Compound & Symmetry & Case & Theory & Result \\
\hline
BaSr & - & (010)-oriented film, thickness ≈ 13 Å, indexed as {110} in the underlying cubic cell & PBE & near-Fermi-level density of states (DOS, window half-width ≈ 0.2 eV) 1.199 states/eV per atom \\
MnPdTe2 & P-3m1 & (10-10) surface, 7.1 Å film & PBEsol & near-Fermi-level density of states (DOS, window half-width ≈ 0.2 eV) 0.572 states/eV per atom; spin polarisation in the vicinity of the Fermi level 25.70 %; maximum site-projected spin moment 3.722 μB \\
TaNbP2 & Pmm2 & (010) surface, 11.6 Å film & r2SCAN & near-Fermi-level density of states (DOS, window half-width ≈ 0.2 eV) 0.420 states/eV per atom \\
NiFe & R-3m & (10-10) surface, 5.0 Å film & PBEsol & near-Fermi-level density of states (DOS, window half-width ≈ 0.2 eV) 1.080 states/eV per atom; spin polarisation in the vicinity of the Fermi level -67.14 %; maximum site-projected spin moment 2.825 μB \\